rev-vdW-DF2 gives Al in place of one N atom 2.4 Å below the N-terminated ε-TaN(10-11) surface (remark: metastable, as a structure with a displaced host atom lies lower) a height h of Al above the top atoms of the bare surface of -1.98 Å, an off-center displacement of Al of 0.52 Å, a r(Al–nearest N) of 2.02 Å, a r(Al–nearest Ta) of 2.36 Å, a net Bader charge of Al of 1.40 e and a maximum host-atom displacement of 0.66 Å.
r2SCAN meta-GGA gives an O atom (bonded to 1 In and 2 Zn; 3.14 Å from the defect) at an O vacancy (charge +2; the missing O was bonded to 1 In, 2 Ga and 1 Zn; nearest metals Zn at 2.3 Å, In at 2.6 Å, Ga at 2.8 Å, Ga at 2.9 Å and Ga at 3.1 Å) in a-In–Ga–Zn–O with cation ratio In:Ga:Zn = 1:3:6 (remark: such values missed their lab check; a learned potential made the glass) a ¹⁷O quadrupolar coupling constant C_Q of 4.30 MHz and an EFG asymmetry parameter η of 0.85.
r2SCAN+rVV10 predicts that the reaction Si-O + HF → Si-F + H-O of one molecule with one Si-O bond in Si40O40N18C10H14 model of amorphous SiOCN with 11 at.% hydrogen (at one 1.65 Å bond picked for a low transition state, with the attacked Si bonded to 1 O, 2 N and 1 C, and the leaving O to 2 Si at an angle of 121° to the bond, with the molecule beside it, before it reacts) (remark: the glass is a bond-switching model) has a Bader charge on the attacked Si atom of 3.05 e, an AIM charge on the departing oxygen atom of -1.62 e, a Bader effective charge of the F atom originating from the molecule of -0.78 e and a transferred-H Bader charge of 0.74 e.
HSE06 hybrid DFT predicts that interstitial Ga diffusion in wurtzite AlN in P6_3mc (path: the lowest for long-range travel within one plane, charge +3) (remark: not checked against measurements) has a migration barrier E_m of 1.53 eV.
PBE0-D3(BJ)//ωB97X-D3(BJ) gives an intermediate of the gas-phase ligand exchange BCl3 + AlH3 → BHCl2 + AlH2Cl (singlet, with both the old and the new bonds) (remark: not checked against measurements) an enthalpy at 298 K with respect to the infinitely separated reactants of -107.9 kJ mol⁻¹.
transition-state theory on HSE06-D3(BJ)//r2SCAN+rVV10 gives tetrakis(dimethylamido)hafnium adsorbed on a full inhibitor layer of methoxytrimethylsilane (bound by SiMe3(OMe) + H* → SiC3H9* + CH4O; 2.5 per nm²), less one molecule per cell, on amorphous HfO2 with 6.7 OH/nm² (1.19 nm² surface unit cell) (remark: not checked against measurements; one patch of a glass that a learned potential made; with estimated vibrations) an Arrhenius activation energy E_a,des for desorption of the intact molecule, T = 250 °C of 1.08 eV, a lg(k_des/s⁻¹), molecular desorption, T = 150 °C of 6.2, a lg(k_des/s⁻¹), molecular desorption, T = 250 °C of 8.7 and a lg(k_des/s⁻¹), molecular desorption, T = 350 °C of 10.4.
ωB97M-V//ωB97X-D3(BJ) predicts that the gas-phase dissociation Si(O)HMe⁻ → Si(O)Me⁻ + H (remark: not checked against measurements) has a dissociation energy at 0 K of 2.10 eV.
CCSD(T)//ωB97X-D3(BJ) predicts that the gas-phase ion-pair formation e⁻ + SnEtCl → SnCl⁻ + C2H5⁺ + e⁻ (remark: not checked against measurements) has a thermodynamic threshold (T = 0 K) of 8.92 eV.
r2SCAN-D4/SMD//B3LYP-D4 with 12 explicit outer waters predicts that the reaction [Ca(H2O)8]²⁺ + C6H5O7³⁻ ⇌ [Ca(C6H5O7)(H2O)5]⁻ + 3 H2O in aqueous solution (ligand, in any protonation state: citrate) (remark: the same calculation in ωB97M-V/SMD missed its lab check; the method's mean absolute error on like measurements is 1.9 log units) has a binding constant expressed as log10 K at 25 °C of 10.8.
r2SCAN meta-GGA gives wurtzite-type Al0.67Sc0.33N with gadolinium substituted on 8.33% of the cation sites (fully relaxed, single Al28Sc16Gd4N48 SQS) (remark: the same calculation in HSE06 missed its lab check; 4f levels left out) a computed band gap E_g (counting any defect levels) of 3.4 eV.
rev-vdW-DF2 predicts that the reaction H2* → 2 H* on Mo(110) precovered with 2.3 C6H6 per nm² (1.75 nm² cell) (remark: this method missed its lab check on clean surfaces' barriers; the clean surface's cell may differ in width) has an E_TS(covered) − E_TS(clean), both relative to the gas phase of -0.05 eV.
HSE06 on r2SCAN geometries gives a hydroxyl's H at interstitial H (charge -1; with two electrons trapped on metals) in amorphous In-Ga-Zn oxide (In:Ga:Zn = 5:1:6) (remark: such values missed their lab check, which had only other elements; a learned potential made the glass; most sites may ionize in a larger cell; some sites aren't minima in HSE06; most sites include a lasting rearrangement of the glass; most sites are probably less stable than at charge +1) a mean magnitude of the ²H quadrupolar coupling constant C_Q over the 4 sites whose O is bonded to 1 In and 2 Zn of 0.241 MHz.
rev-vdW-DF2 gives the reaction Ru(tmm)* + O* → Ru* + CH2C(CH2)CH2O* on Ru(10-11) (tmm: trimethylenemethane) (remark: this method missed its lab check; the saddle is only one stage's, and another may be higher; DFT didn't follow the whole path) an E_TS − E_IS, with the reactants adsorbed separately as the initial state of 2.18 eV.
DD-PBE0 predicts that H interstitial in an amorphous Ga-Zn mixed oxide (Ga:Zn = 5:1 by moles of metal) (E_F − E_CBM = 0, Δμ = 0 with respect to ½H2) (remark: a learned potential made the glass; not checked against measurements; some of its traps are shallow in r2SCAN, and may ionise in a larger cell) has a formation energy spread (1σ) over sites at charge -1 of 0.29 eV.
rev-vdW-DF2//r2SCAN+rVV10 predicts that tricarbonyl(trimethylenemethane)ruthenium adsorbed on a full inhibitor layer of butyltrihydroxysilane (bound by Si(nBu)(OH)3 + H* → SiC4H11O2* + H2O; 2.8 per nm²), less one molecule per cell, on amorphous SiO2 with 4.1 OH/nm² (1.45 nm² surface unit cell) (remark: not checked against measurements; one patch of a glass that a learned potential made; the slab has a lower form) has a molecular adsorption energy (negative if bound) of -0.56 eV.
LAK on r2SCAN geometries predicts that a Zn atom (neighbours O at 1.92, 1.96 and 1.98 Å; nearest metal Zn at 2.74 Å; 1.99 Å from the defect) with the most spin in its sphere at an O vacancy (charge +1; the missing O was bonded to 4 Zn; nearest metals Zn at 2.0 Å, Zn at 2.1 Å, Zn at 2.2 Å, Zn at 3.2 Å and Zn at 3.3 Å) in amorphous In-Ga-Zn oxide (In:Ga:Zn = 1:1:4) (remark: a learned potential made the glass; this form is never the stable one in HSE06) has a spin-up minus spin-down s-electron count in the atomic PAW sphere of 0.053 electrons, a n_p↑ − n_p↓ within the atomic PAW sphere of 0.057 electrons and a d-projected spin population within the atomic PAW sphere of 0.002 electrons.
transition-state theory on HSE06-D3(BJ)//r2SCAN+rVV10 gives the reaction SiH2Cl2(g) → SiHCl2* + H* (dissociative adsorption) at the two atoms of one dimer (bare Si and bare Si) on clean Si(001)-(2×1) with one Ge atom in the nearest equivalent top-layer site not bonded to the reaction site (surface cell area 2.36 nm²) (remark: r2SCAN+rVV10 missed its lab check on barriers) a log10 of the number of barrier crossings per second per free site from the gas at 1 Torr, 400 °C of 3.6, a log10 of the number of barrier crossings per second per free site from the gas at 1 Torr, 600 °C of 3.1, a log10 of the number of barrier crossings per second per free site from the gas at 1 Torr, 800 °C of 2.9, a log10 of the number of barrier crossings per second per free site from the gas at 1 Torr, 1000 °C of 2.7, a log10[k(400 °C)/s⁻¹], starting from the adsorbed state of 10.0 and a log10[k(600 °C)/s⁻¹], starting from the adsorbed state of 10.5.
B3LYP-D4/C-PCM with no outer waters predicts that [Zr(C3H2O4)(OH)2(H2O)3](aq) (distorted pentagonal bipyramidal, singlet, ligand bound by 2 carboxyl O; ligand, in any protonation state: malonate) has a r(O–H) for the most positive H of 0.971 Å, a vibrational zero-point energy of 399.5 kJ mol⁻¹ and a number of atoms directly bonded to the zirconium atom of 7.
LAK on r2SCAN geometries predicts that an O atom (bonded to 2 In, 1 Ga and 1 Zn; 2.63 Å from the defect) at an O vacancy (charge +2; the missing O was bonded to 1 In, 1 Ga and 2 Zn; nearest metals Zn at 1.7 Å, In at 2.3 Å, Ga at 2.5 Å, Zn at 3.1 Å and Zn at 3.3 Å) in a-In–Ga–Zn–O with cation ratio In:Ga:Zn = 1:1:2 (remark: such values missed their lab check; a learned potential made the glass; includes a lasting rearrangement of the glass) has a ¹⁷O quadrupolar coupling constant C_Q of 4.11 MHz.
ωB97M-V//ωB97X-D3(BJ) predicts that the gas-phase protolysis Ni(tmeda)Cl2 + HI → Ni(tmeda)ClI + HCl (tmeda: tetramethylethylenediamine) (remark: this method missed its lab check on transition metals' reaction enthalpies) has an enthalpy change of the reaction at 298 K of -15.5 kJ mol⁻¹, a Gibbs free energy of reaction at 100 °C and 1 bar of -14.9 kJ mol⁻¹, a Gibbs free energy of reaction at 200 °C and 1 bar of -14.4 kJ mol⁻¹, a Gibbs free energy of reaction at 300 °C and 1 bar of -13.9 kJ mol⁻¹ and a Gibbs free energy of reaction at 400 °C and 1 bar of -13.4 kJ mol⁻¹.
ωB97M-V/SMD//B3LYP-D4 gives the third transition state in the aqueous cleavage of the Si-O bond of Si(OSiH3)2(OH)-OH (a cluster model of SiO2) by HF with H3O⁺ (3 further explicit waters, etchant at 1 mol/L, its parts already together, associative path; at this point: H transfer) a Wiberg bond index (WBI) for the Si-O bond to the departing group of 0.62, a q_IAO(central Si) of 1.94 e and an intrinsic atomic orbital (IAO) charge of the departing oxygen of -0.79 e.
PBEsol ΔSCF on r2SCAN+rVV10 geometries gives a surface Ru atom (bonded to 6 Al and 4 Ru, and to F of the adsorbate; level with the adsorbate-free surface's top heavy atom) beside reacted CF (split into C (on Al and Ru) and F (on Al and Ru)) on bare (110) face of RuAl (adsorbate coverage of 1.00 per nm²) (remark: its lab check passed, but had no case like this; its calibration, in a metal, may not carry over; other products may be lower) a BE(Ru 3d5/2) relative to the Fermi edge with single-line experimental calibration of 278.55 eV.
r2SCAN on r2SCAN+rVV10 geometries predicts that a surface Si atom (bonded to F and 2 Si, and to N of the adsorbate; 1.4 Å below the adsorbate-free surface's top heavy atom) beside reacted pyridine (inserted into a surface Si-Si bond) on Si(100)-(2×1), with one F on each dimer atom (coverage 0.85 per nm²) (remark: other products may be lower) has a Bader charge on Si in the ground state of 1.56 e and an atoms-in-molecules (AIM) charge on Si with the core vacancy present and its charge counted of 0.78 e.
r2SCAN on r2SCAN+rVV10 geometries gives the reaction Si-O + CH3OH → Si-OCH3 + H-O of one molecule with one Si-O bond in carbon-doped oxide (SiCOH) with two CH3 for every three Si (amorphous Si27C18O45H54 model) (single typical site: bond length 1.62 Å, Si under attack with 3 O and 1 C neighbors, departing O with 2 Si neighbors and a bond angle of 150°) (remark: not checked against measurements; the glass is a bond-switching model) a ΔE(free molecule + empty glass → pre-reaction complex) of -0.12 eV.
r2SCAN meta-GGA predicts that oxygen vacancy near the SiO2/Si(001) interface (0.2 Å into the Si from interface 2, at a site bonded to 2 Si) (remark: one site in one model; the same calculation in HSE06 missed its lab check) has an effective correlation energy U for defect charge q = +1 of -0.93 eV.
r2SCAN meta-GGA predicts that an O atom (bonded to 1 In, 1 Ga and 1 Zn; 3.83 Å from the defect) at interstitial H (charge +1; as a hydroxyl; nearest metals Ga at 2.4 Å, Zn at 2.6 Å, Ga at 3.2 Å, In at 3.2 Å and Ga at 3.4 Å) in low-density amorphous InGaZnO4 (4.75 g/cm³) (remark: not checked against measurements; a learned potential made the glass; includes a lasting rearrangement of the glass; without the cell's charged background, about 0.2 eV higher per unit of positive charge; with the core hole its sign may differ) has an initial-state O 1s core-level shift (CLS) from the mean O binding energy in the defect-free film of 0.16 eV and an initial-state O 1s core-level binding energy shift relative to the same atom in the defect-free structure of -0.02 eV.
ωB97X-D3(BJ) gives an intermediate species in the vapor-phase ligand exchange of MoOCl4 with Al(C2H5)3 producing MoO(C2H5)Cl3 and Al(C2H5)2Cl (off-path singlet with both the original and the newly formed bonds) an Al–Cl distance (bond formed in the reaction) of 2.30 Å and a bond order (Mayer) of the Al–Cl bond formed on going from reactants to products of 0.49.
r2SCAN+rVV10//rev-vdW-DF2 gives CCHCHCHCO(ads) on Rh(111) (remark: the same calculation in rev-vdW-DF2 missed its lab check; the slab's lower magnetic state isn't used) a formation energy referenced to gas-phase CH4, H2O and H2 of 5.46 eV.
r2SCAN meta-GGA predicts that an O atom (bonded to 1 In and 3 Zn; 3.38 Å from the defect) at an O vacancy (charge 0; the missing O was bonded to 4 Zn; nearest metals Zn at 1.5 Å, Zn at 1.8 Å, Zn at 2.0 Å, Zn at 2.4 Å and Zn at 3.2 Å) in amorphous ternary oxide containing indium and zinc in a mole ratio of 1 to 5 (remark: such values missed their lab check; a learned potential made the glass) has a ¹⁷O quadrupolar coupling constant C_Q of -2.30 MHz and an EFG asymmetry parameter η of 0.48.
HSE06 on r2SCAN+rVV10 geometries predicts that the defect-pyrochlore polymorph of NaNbO3 (zero applied stress) (remark: not checked against measurements; the defect-pyrochlore cell is probably only metastable; the defect-pyrochlore cell's phonons weren't tested) has an E − E_perovskite of 478.2 meV per formula unit.
r2SCAN meta-GGA gives a vacancy of O in beta-Ga2O3 in C2/m (on the O site with 3 Ga neighbours at a mean 1.87 Å, net spin 1 μB at charge +1 and 0 μB at charge 0, in a metastable form at charge +1) (remark: one charge is never the lowest (negative U)) a generalized coordinate change ΔQ, charge states +1/0 of 3.33 amu^½ Å and a maximum ionic displacement between the +1 and 0 charge states of 0.24 Å.
PBE0-D4//rev-vdW-DF2 gives solid Ga(dmap)2Cl (crystal of discrete molecules packed in P-1, 2 f.u. in the primitive cell) (remark: the same calculation in rev-vdW-DF2 missed its lab check on differences between like compounds; melting and decomposition are ignored; this method overstates metal-organics' vapor pressures, on average over tenfold) a common logarithm of the equilibrium vapor pressure in Pa at 25 °C of -0.6, a common logarithm of the equilibrium vapor pressure in Pa at 75 °C of 1.9, a common logarithm of the equilibrium vapor pressure in Pa at 125 °C of 3.7, a common logarithm of the equilibrium vapor pressure in Pa at 175 °C of 5.1 and a sublimation temperature at 1 Torr vapor pressure of 355 K.